First-principles data

Calculations on fcc Cu Σ7 (321)[$\bar{1}$11] symmetrical tilt boundary containing Cl (area per solute atom of 0.96 nm²) with DFT-r2SCAN (remark: not checked against measurements) yield a free surface segregation energy E$_{seg}$ (bulk Cu substitutional reference, most stable site on either fracture surface, exothermic negative) of -4.08 eV.